triclinic Co2CuPtNi3 (space group P-1) by EAM (force field) => GH 68.08 GPa, Young's modulus E in the Hill approximation 182.0 GPa, highest zone-center phonon frequency of the computed cell 301.2 1/cm, ΔH_mix relative to Co2Pt2Ni3 (C2/m) and Co2Cu2Ni3 (C2/m) -13.11 meV/atom, Poisson's ratio (Voigt–Reuss–Hill average) 0.337, longitudinal wave velocity of the polycrystalline aggregate 4.897 km s⁻¹
Hf3TiS8 (space group R-3m) by DFT (PBEsol) => GH 31.00 GPa, Young's modulus E in the Hill approximation 76.10 GPa, highest zone-center phonon frequency of the computed cell 336.0 1/cm, ΔH_mix relative to TiS2 (Fd-3m) and HfS2 (Fd-3m) 9.657 meV/atom, Poisson's ratio (Voigt–Reuss–Hill average) 0.228, longitudinal wave velocity of the polycrystalline aggregate 4.014 km s⁻¹
tetragonal Hf3NbAg4Ge8 (space group I4mm) by PET-OMat-S (machine-learned potential) => GH 44.49 GPa, Young's modulus E in the Hill approximation 116.6 GPa, highest zone-center phonon frequency of the computed cell 206.3 1/cm, ΔH_mix relative to HfAgGe2 (P4/nmm) and NbAgGe2 (P4/nmm) 5.379 meV/atom, Poisson's ratio (Voigt–Reuss–Hill average) 0.311, longitudinal wave velocity of the polycrystalline aggregate 4.122 km s⁻¹
tetragonal Pt8Cu (space group I4/mmm) by SevenNet-l3i5 (machine-learned potential) => GH 58.86 GPa, Young's modulus E in the Hill approximation 161.8 GPa, stiffness matrix element C11 317.4 GPa, stiffness matrix element C12 142.1 GPa, stiffness matrix element C13 190.4 GPa, stiffness matrix element C33 260.2 GPa
rhombohedral MgCu2Se2 (space group R-3m) by DFT (PBEsol) => GH 30.71 GPa, Young's modulus E in the Hill approximation 81.30 GPa, stiffness matrix element C11 115.6 GPa, stiffness matrix element C12 56.36 GPa, stiffness matrix element C13 44.60 GPa
monoclinic ZrV6Fe2 (space group C2/m) by SevenNet-l3i5 (machine-learned potential) => GH 29.29 GPa, Young's modulus E in the Hill approximation 82.45 GPa, highest zone-center phonon frequency of the computed cell 267.3 1/cm, Poisson's ratio (Voigt–Reuss–Hill average) 0.407, longitudinal wave velocity of the polycrystalline aggregate 5.217 km s⁻¹, transverse acoustic velocity vT in polycrystalline form 2.063 km s⁻¹
tetragonal Ag2CuTaTe4 (space group P-42m) by vdW-DF-cx => GH 12.05 GPa, Young's modulus E in the Hill approximation 31.87 GPa, stiffness matrix element C11 53.93 GPa, stiffness matrix element C12 18.33 GPa, stiffness matrix element C13 18.48 GPa, stiffness matrix element C33 50.48 GPa
Ti6Ag3Au5 (space group Amm2) by MACE-MPA-0 (machine-learned potential) => GH 45.34 GPa, Young's modulus E in the Hill approximation 122.5 GPa, highest zone-center phonon frequency of the computed cell 251.6 1/cm, ΔH_mix relative to Ti3Au4 (I4/mmm) and Ti3Ag4 (I4/mmm) -10.72 meV/atom, Poisson's ratio (Voigt–Reuss–Hill average) 0.350, longitudinal wave velocity of the polycrystalline aggregate 4.224 km s⁻¹